First-principles data

According to r²SCAN+rVV10, a top Zr atom (originally bonded to 6 O) carrying 4 HCOO (the surface has 4 H on its O atoms) on clean monoclinic ZrO2(-111) surface (A = 1.33 nm² per surface cell) (remark: a state may be metastable) has an atoms-in-molecules (AIM) Bader charge of Zr of 2.74 e, a sum of the Bader charges of the ligands of -3.01 e, a Δz of the Zr atom (positive outward) of 0.27 Å, a shortest Zr–surface bond length of 2.15 Å and a no. of Zr-surface bonds left of 5.

According to r²SCAN+rVV10, a top Zr atom (originally bonded to 6 F) carrying 3 CF3COO (the surface has 3 F fewer) on beta-ZrF4 (100) (A = 1.54 nm² per surface cell) has an atoms-in-molecules (AIM) Bader charge of Zr of 2.91 e, a sum of the Bader charges of the ligands of -2.05 e, a Δz of the Zr atom (positive outward) of -0.01 Å, a shortest Zr–surface bond length of 2.08 Å and a no. of Zr-surface bonds left of 5.

According to r²SCAN+rVV10, a top Zr atom (originally bonded to 6 F) carrying 1 OiPr (the surface has 1 F fewer) on beta-ZrF4 (100) (A = 1.54 nm² per surface cell) has an atoms-in-molecules (AIM) Bader charge of Zr of 2.80 e, a sum of the Bader charges of the ligands of -0.46 e, a Δz of the Zr atom (positive outward) of 0.03 Å, a shortest Zr–surface bond length of 2.05 Å and a no. of Zr-surface bonds left of 5.